Calculated properties

rev-vdW-DF2 run on CH3CH2OH(ads) → CH3CHOH(ads) + H(ads) on Ru(0001) at a PF3 precoverage of 2.9 nm⁻², periodic surface cell of 1.02 square nanometres (remark: this method missed its lab check on clean surfaces' barriers) finished: activation energy from the adsorbed reactant = 0.69 eV, reverse activation barrier from the separately adsorbed products = 0.79 eV, ΔE_TS relative to the clean surface (gas-phase reference for both) = -0.12 eV
r2SCAN+rVV10//rev-vdW-DF2 run on dissociation of adsorbed Si2Cl6 into adsorbed SiCl2SiCl3 and adsorbed Cl on the Si-terminated (10-12) surface of NbSi2 precovered with 7.8 Cl per nm², periodic surface cell of 1.53 square nanometres (remark: the same calculation in rev-vdW-DF2 missed its lab check on clean surfaces' barriers; the surface itself rearranges; the layer rearranges into a lower form than its reference; counts from the reactant's rearranged layer; only an estimate, as no saddle converged) finished: activation energy from the adsorbed reactant = 2.56 eV
RPBE//rev-vdW-DF2 run on elementary step WF6* → WF5* + F* on tetragonal WSi2(112) (Si termination) with CH3 pre-adsorbed at 4.8 per nm², periodic surface cell of 1.24 square nanometres (remark: the layer rearranges into a higher form than its reference, and a lower one may exist; DFT didn't follow the whole path) finished: activation energy from the adsorbed reactant = 2.67 eV, energy of the activated complex relative to the reactant in the gas phase = 2.66 eV
r2SCAN+rVV10//rev-vdW-DF2 run on reaction Co(iPr-amd)2* → Co(iPr-amd)* + iPr-amd* on Si-terminated CoSi2(111), iPr-amd: N,N'-diisopropylacetamidinate (remark: the same calculation in rev-vdW-DF2 missed its lab check; may be bound too weakly, as this method favours another spin) finished: activation energy from the adsorbed reactant = 0.44 eV, energy of the activated complex relative to the reactant in the gas phase = -2.29 eV